Computed values

Formula  System  Method  Remark  Result
the reaction Ir(C2H4)2(Cp)* → Ir(C2H4)2* + (Cp)* on Ir(111) precovered with 3.7 NH per nm²  1.61 nm² cell  harmonic transition-state theory on optB88-vdW//rev-vdW-DF2  the same calculation in rev-vdW-DF2 missed its lab check on clean surfaces' barriers; the layer has a lower arrangement that the search missed; the search may have missed a lower arrangement of the layer; a lower path, on which other bonds change too, may exist; the saddle is mainly another motion than the bond's breaking; may be too fast, as any rise to the separated fragments isn't counted  log10 k_fwd (s⁻¹) at 200 °C -3.9; log10 k_fwd (s⁻¹) at 300 °C -1.0; log10 k_fwd (s⁻¹) at 400 °C 1.0; log10(reaction probability per collision from the gas) at 300 °C, site blocking by the layer ignored -9.5
the reaction CH3CH(CH3)OH* → CH3C(CH3)OH* + H* on Mo(110) precovered with 2.9 (CH3)3CN per nm²  1.75 nm² cell  harmonic transition-state theory on RPBE//rev-vdW-DF2  may be too fast, as any rise to the separated fragments isn't counted; the reactant is unbound in this method, so this means little  log10 k_fwd (s⁻¹) at 200 °C -5.6; log10 k_fwd (s⁻¹) at 300 °C -2.5; log10 k_fwd (s⁻¹) at 400 °C -0.4
the reaction Al(CH3)* + H* → Al* + CH4* on Rh(100)  -  harmonic transition-state theory on optB88-vdW//rev-vdW-DF2  the same calculation in rev-vdW-DF2 missed its lab check on barriers  log10 of the forward rate constant in s⁻¹ at 200 °C, per site at unit coverages -2.9; log10 of the forward rate constant in s⁻¹ at 300 °C, per site at unit coverages -0.2; log10 of the forward rate constant in s⁻¹ at 400 °C, per site at unit coverages 1.7; common logarithm of the rate constant of the back reaction in s⁻¹ per site, at 300 °C and unit coverages 2.0